| Crystal | Symmetry | System | Method | Remark | Result |
|---|---|---|---|---|---|
| diamond cubic Si (0 0 1) surface | Fd-3m | slab thickness 10.9 Å, H-passivated | HSE06@PBE | - | EA 3.54 eV |
| Mo3Co3SnGeSi2 | Pm | - | PET-OMat-S (machine-learned potential) | - | compression modulus 175 GPa |
| 3R graphite (C) | - | point defect B_C, 6.25% B-doped | rev-vdW-DF2 | - | a 2.491 Å; c lattice constant 9.914 Å; average of the 3 shortest interatomic distances from the doping site 1.476 Å; change in cell volume per atom 2.300 % |
| NaLuSSe (1 1 0) surface | I41md | t_film = 11.9 Å | HSE06@PBE | - | ionization potential 5.56 eV |
| rock-salt LiBr (0 0 1) surface | Fm-3m | t_film = 13.8 Å | GGA-PBEsol | - | E_surf 0.15 J m⁻² |
| MoVN2 (10-10) surface | P-3m1 | t_film = 7.2 Å | GGA-PBE | - | work function Φ 4.38 eV |
| BAlN2 | P-4m2 | point defect O_N, 6.25% O-doped, at a (001) biaxial strain of -1% (ordered structure's axes) | PW91 | doubtful: the moment doesn't fit the electron count, so bands are partly filled on this k-mesh | net spin magnetic moment per cell 0.592 μB; maximum atom-resolved spin moment 0.141 μB |
| NbAu3Se3S | R3m | - | GGA-PBE | doubtful | static k value 8.8 |
| AlTaO4 | I-4m2 | (100) surface, 5.7 Å film | DFT-LDA | - | mean distance to the closest neighbouring atom 1.837 Å; slab thickness between the outermost nuclei 4.533 Å; minimum nearest-neighbour distance 1.721 Å |
| SnSSe | C2/m | 2D slab, 2 ML | PET-OMat-S+D3(BJ) (machine-learned potential) | - | energy of cleavage 0.36 J m⁻² |
| Fe2LaGe2 (1 0 0) surface | I4/mmm | t_film = 8.2 Å | optB88-vdW | doubtful | DOS near EF (about ±0.2 eV) 1.425 states/eV per atom |
| Nb2W2S4TeSe3 | - | sheet | PBEsol+SOC | - | DOS near EF (about ±0.4 eV) 0.496 states/eV per atom |
| VBr3 | - | 2D slab | HSE | - | maximum atom-resolved spin moment 1.955 μB |
| ordered Sc0.125Ga0.5Al0.375N | Pm | neutral point defect V_N (site 1 of 8), supercell of 32 atoms | DFT-LDA | doubtful: the moment doesn't fit the electron count, so bands are partly filled on this k-mesh | net spin magnetic moment per cell 0.761 μB; maximum atom-resolved spin moment 0.171 μB |
| Ti | - | film with its surfaces parallel to the (10-10) planes, roughly 13 Å in thickness, outermost Ti sites occupied by Al | r²SCAN | - | DOS near EF (about ±0.2 eV) 0.856 states/eV per atom |
| YAl2N3 | P-3m1 | (10-10) surface, 5.4 Å film | BLYP | - | work function Φ 4.07 eV |